{"formula": "tetragonal ordered W₀.₅Mo₂.₅Al", "sg": "#115", "case": "neutral W vacancy (V_W), 32-atom supercell, referenced to the pure elements", "xc": "r2SCAN", "formation energy [eV]": 3.4}
{"formula": "monoclinic CuHg₂InSe₄", "sg": "#8", "case": "neutral Cu vacancy (V_Cu), 32-atom supercell, referenced to the pure elements", "xc": "PBEsol+D3(BJ)", "remark": "doubtful: it includes the strain energy of another functional's geometry", "formation energy [eV]": 0.3}
{"formula": "MgYSc4Se8", "sg": "R3m", "case": "neutral Mg-on-Se antisite (next to 1 Mg and 3 Sc), 28-atom cell, from the pure elements", "xc": "mBEEF", "remark": "doubtful: it includes the strain energy of another functional's geometry", "formation energy [eV]": 5.2}
{"formula": "Ag6Cu", "sg": "I4/mmm", "case": "neutral N interstitial, 35-atom cell, Cu-rich", "xc": "LDA", "remark": "doubtful: it includes the strain energy of another functional's geometry", "formation energy [eV]": 1.2}
{"formula": "orthorhombic Y₂PtPd₅", "sg": "#55", "case": "neutral Kr in an interstitial position (Krᵢ), 32-atom supercell, referenced to the pure elements", "xc": "OFR2", "remark": "doubtful: it includes the strain energy of another functional's geometry", "formation energy [eV]": 8.4}
{"formula": "trigonal Au₅Cu₃Sn₈", "sg": "#164", "case": "neutral Sn on the Au site (Sn_Au) (site 2 of 3), 48-atom supercell, referenced to the pure elements", "xc": "PBEsol", "remark": "doubtful", "formation energy [eV]": 1.2}
{"formula": "triclinic ordered InP₀.₇₅Sb₀.₂₅", "sg": "#1", "case": "neutral Sb on the P site (Sb_P) (site 1 of 3), 32-atom supercell, referenced to the pure elements", "xc": "r2SCAN", "formation energy [eV]": 0.3}
{"formula": "V4AuAlC2", "sg": "P-6m2", "case": "neutral Au-on-Al antisite, 32-atom cell, from the pure elements", "xc": "PET-OMat-S (machine-learned potential)", "formation energy [eV]": 0.3}
{"formula": "monoclinic InGa₂P₃", "sg": "#5", "case": "neutral interstitial In (Inᵢ), 36-atom supercell, referenced to the pure elements", "xc": "PET-OMat-S (machine-learned potential)", "formation energy [eV]": 3.1}
{"formula": "TaCuGe2", "sg": "P4/nmm", "case": "neutral Cu-on-Ta antisite, 32-atom cell, from the pure elements", "xc": "r2SCAN+SOC", "remark": "doubtful: it includes the strain energy of another functional's geometry", "formation energy [eV]": 2.2}
{"formula": "La4Ge3", "sg": "I-43d", "case": "neutral La vacancy, 28-atom cell, Ge-rich", "xc": "rSCAN", "remark": "doubtful: it includes the strain energy of another functional's geometry", "formation energy [eV]": 2.0}
{"formula": "tetragonal Cs₂BiCl₅", "sg": "#107", "case": "neutral interstitial Cl (Clᵢ), 32-atom supercell, referenced to the pure elements", "xc": "PBEsol", "formation energy [eV]": -0.1}
{"formula": "orthorhombic Mg₃La₄", "sg": "#65", "case": "neutral La vacancy (V_La) (14-fold site), supercell size: 28 atoms, chemical potential limit: Mg-rich", "xc": "rMS-RPBEl", "remark": "doubtful: it includes the strain energy of another functional's geometry", "formation energy [eV]": 1.1}
{"formula": "MgCdZn4Te6", "sg": "P3m1", "case": "neutral Te vacancy (site 1 of 6), 48-atom cell, from the pure elements", "xc": "r2SCAN+SOC", "remark": "doubtful: it includes the strain energy of another functional's geometry", "formation energy [eV]": 2.5}
{"formula": "monoclinic Zr₂Ti₅NiSi₈", "sg": "#6", "case": "neutral Zr vacancy (V_Zr) (5-fold site), 32-atom supercell, referenced to the pure elements", "xc": "PET-MAD-S 1.6 (machine-learned potential)", "formation energy [eV]": 3.5}
{"formula": "tetragonal ZrNi₅As", "sg": "#123", "case": "neutral As vacancy (V_As), 28-atom supercell, referenced to the pure elements", "xc": "PET-OMat-S (machine-learned potential)", "formation energy [eV]": 2.6}
{"formula": "tetragonal CrAg₃S₄", "sg": "#121", "case": "neutral S vacancy (V_S), 32-atom supercell, referenced to the pure elements", "xc": "HSE06", "remark": "doubtful: it includes the strain energy of another functional's geometry", "formation energy [eV]": 1.8}
{"formula": "zinc-blende aluminum arsenide", "case": "neutral Al on the As site (Al_As), supercell size: 32 atoms, chemical potential limit: Al-rich", "xc": "SevenNet-l3i5 (machine-learned potential)", "formation energy [eV]": 1.8}
{"formula": "BaRh2F12", "sg": "P-1", "case": "neutral F vacancy (site 5 of 6), 30-atom cell, from the pure elements", "xc": "r2SCAN+D3(BJ)", "formation energy [eV]": 2.8}
{"formula": "tetragonal Sr₈BiSb₅", "sg": "#82", "case": "neutral Sb vacancy (V_Sb) (site 2 of 2), 28-atom supercell, referenced to the pure elements", "xc": "r2SCAN", "formation energy [eV]": 0.7}
{"formula": "ZrRuSi", "sg": "Cc", "case": "neutral Ru-on-Si antisite (next to 6 Ru and 3 Zr), 36-atom cell, from the pure elements", "xc": "HSE06", "remark": "doubtful: it includes the strain energy of another functional's geometry", "formation energy [eV]": 2.4}
{"formula": "Sn2GeSi2", "sg": "P1", "case": "neutral Ge vacancy (next to 1 Si and 3 Sn), 30-atom cell, from the pure elements", "xc": "r2SCAN+SOC", "remark": "doubtful: it includes the strain energy of another functional's geometry", "formation energy [eV]": 2.3}
{"formula": "monoclinic BiP (bismuth phosphide)", "sg": "#10", "case": "neutral P vacancy (V_P), supercell size: 32 atoms, chemical potential limit: Bi-rich", "xc": "PET-OMat-S (machine-learned potential)", "remark": "doubtful: it relaxed to a cell whose proportions differ from the given one's by over 8%", "formation energy [eV]": 1.3}
{"formula": "trigonal TaWSe₂Te₂", "sg": "#156", "case": "neutral Te vacancy (V_Te) (site 3 of 4), 36-atom supercell, referenced to the pure elements", "xc": "r2SCAN-L", "remark": "doubtful: it includes the strain energy of another functional's geometry", "formation energy [eV]": 2.3}